Simulation summary

At the r2SCAN level, K4InBrCl4 (space group Cm) (remark: doubtful) shows an electron effective mass m* of 0.65 m₀.
According to MVS, LaTlSeTe (space group R3m) has an electron effective mass m* of 1.17 m₀.
At the LDA level, ordered MgS0.8Se0.2 (space group I4/mmm) (remark: doubtful) shows an electron effective mass m* of 0.32 m₀.
At the r2SCAN+rVV10 level, ordered ZnS0.4Te0.6 (space group I-4m2) shows an electron effective mass m* of 0.14 m₀.